Computed values

crystal & space group & system & functional & result & lab value \\
\hline
AuCoFe2 & P4/mmm & -4.5% equibiaxial strain in (110), other strain components zero & GGA-PBE & calculated band gap 0.00 eV & - \\
AlGa3In2Sb6 & P3m1 & - & GGA-PBEsol & V/N 30.7 Å³ per atom & - \\
LaYSc2O6 & P4/mmm & - & GGA-PBE & orientationally averaged effective hole mass (harmonic average) 0.677 m0 & - \\
ordered GeS1.75Se0.25 & P3m1 & +2% biaxial strain parallel to (0001) & PBE+D3(BJ) & E_strain 7.415 meV atom⁻¹; mean biaxial stress (tension positive) 3.071 GPa & - \\
SiP2O7 & P63/m & +1% biaxial strain parallel to (0001) & GGA-PBEsol & E_strain 0.644 meV atom⁻¹; mean biaxial stress (tension positive) 1.406 GPa & - \\
GaP & - & applied [110]–[001] shear of +1.5% & DFT-LDA & orientationally averaged effective hole mass (harmonic average) 0.212 m0 & unstrained GaP (F-43m): hole mass = 0.5 m_e (298 K) \\
GaPN2 & P-62m & - & rSCAN & mean density of states in a window of roughly ±0.4 eV centred on E_F 0.257 states/eV per atom & - \\
Zr2HfN3 & I4/mmm & uniaxial [001] strain of +1.6% & SevenNet-0 (machine-learned potential) & E_strain 3.328 meV atom⁻¹; uniaxial tensile stress (negative in compression) 5.397 GPa & - \\